a stack of monoclinic HfO2(010) between Mo(110) electrodes (interface-2) was studied in LAK (remark: one small model of the interface; the same calculation in HSE06 failed its lab check on electron barriers), where its Φ_B,p at the metal/oxide interface equals 3.53 eV.

the Ca + Ti system (two neutral atoms in free space) (lowest electronic state found, head-on collision, vs. center-of-mass energy) was studied in scalar-relativistic CCSD(T) (remark: not checked against measurements), where its classical turning point at 10 eV equals 1.547 angstrom, its classical turning point at 30 eV equals 1.255 angstrom, its classical turning point at 100 eV equals 0.949 angstrom, its classical turning point at 300 eV equals 0.713 angstrom, its classical turning point at 1000 eV equals 0.4831 angstrom and its classical turning point at 3000 eV equals 0.3208 angstrom.

the aqueous cleavage of the Si-O bond of SiF2-O in the ring SiF2O(SiH2O)3 (a cluster model of SiO2) by HF (3 extra explicit H2O, [etchant] = 1 M, associative pathway) was studied in PBE0-D3(BJ)/SMD//B3LYP-D4 (remark: this method missed its lab check), where its ΔG(INT4) vs. separated reactants (adduct, 25 °C) equals 40.5 kJ mol⁻¹, its Gibbs free energy change at 25 °C on going from the separated reactants to transition state 4 (breaking of the Si-O bond) equals 47.1 kJ mol⁻¹ and its Gibbs energy ΔG of the post-reactive complex relative to the reactants at infinite separation (25 °C) equals 29.4 kJ mol⁻¹.

the gas-phase reaction cyclo[CH(SiI3)CHCHCHCH] → cyclo[C(SiI2)CHCHCHCH] + HI was studied in ωB97M(2)//PBE0-D3(BJ) (remark: the same calculation in ωB97M-V missed its lab check on main-group barriers), where its ΔH‡(298 K), single step equals 277.3 kJ mol⁻¹.

Within r2SCAN meta-GGA, an In atom (bonded to 6 O at 2.06 to 2.60 Å) in a-InGaO (In:Ga = 3:1) (undefected host, quenched structure no. 4) (remark: such values missed their lab check, which had only other elements; a learned potential made the glass) is found to have an indium-115 quadrupolar coupling C_Q of 238 MHz and an asymmetry parameter η of the electric field gradient tensor of 0.85.

Co diffusion by exchange with a vacancy in RuTi (space group Pm-3m) (Ti-site substitutional–vacancy pair, vacancy also on the Ti site) was studied in optB86b-vdW on r2SCAN geometries (remark: not checked against measurements; an upper bound; activation energies built on it missed their lab check), where its migration energy for three-dimensional diffusion equals 2.68 eV and its maximum saddle-point energy of the dopant-moving jumps, with the lowest dopant–vacancy pair as zero equals 2.33 eV.

atomic N on the β-Si3N4(0001) surface carrying 6.0 NH2 and 6.0 NH per nm² (surface concentration 0.67E14 cm-2) was studied in r2SCAN+rVV10 (remark: at best metastable, as a reacted form is lower in r2SCAN+rVV10; a bond of the surface opens), where its adsorption-induced deformation energy of the surface equals 4.24 eV, its interaction term of the adsorption energy, with adsorbate and surface in their deformed geometries equals -5.59 eV, its nonlocal vdW term of the adsorption energy equals -0.11 eV, its ZPE change on adsorption equals 0.12 eV and its highest normal-mode wavenumber of the adsorbate in the harmonic approximation equals 1343 cm^-1.

Within DFT (PBEsol), wurtzite AlN with Be on 25% of the cation sites and Sn on 25% of the cation sites (stress-free, one quasi-random Al24Be12Sn12N48 cell) (remark: not checked against measurements) is found to have an a of 3.146 angstrom and a lattice constant c of 5.040 angstrom.